Computed values

formula & system & method & remark & first moment of the minority-spin Re d-derived conduction-band level, measured from the VBM [eV] & lowest energy of the minority-spin Re d-like level lying in the conduction band, measured from the valence-band maximum [eV] & top of the minority-spin Re d level in the conduction band above the valence band edge [eV] & occupancy f of the Re-d level in the CB (minority spin) [%] & fraction of the minority-spin Re d conduction-band state localized on Re [%] \\
\hline
HfS₂:Re (space group P-3m1) with Re substituting 4.17% of Hf, [Re_Hf] = 6.2×10²⁰ cm⁻³ & bulk layered crystal, periodic array of neutral dopants, at the undoped r2SCAN+rVV10 lattice, no spin-orbit coupling & r2SCAN on r2SCAN+rVV10 geometries & not checked against measurements & 1.38 & 1.21 & 1.45 & 0.0 & 47 \\
rhenium-doped R3m InGaZnO₄ with a dopant concentration of 1.4×10²¹ cm⁻³ (11.1% of the indium sites) & crystal with Ga and Zn in separate layers, periodic array of neutral dopants, at the undoped r2SCAN lattice, no spin-orbit coupling & r²SCAN & not checked against measurements & 3.43 & 3.33 & 3.49 & 0.0 & 73 \\